[N12] Ir1 O6 Rb1 Sb1 (#149), +3.6% shear strain between [11-20] and [0001]: density of states N(E) averaged over approximately EF ± 0.2 eV = 0.434 states/eV per atom, spin polarisation in the vicinity of the Fermi level = 48.71 %, largest on-site spin moment = 1.253 μ_B, strain energy = 0.747 meV/atom, shear stress τ = 0.377 GPa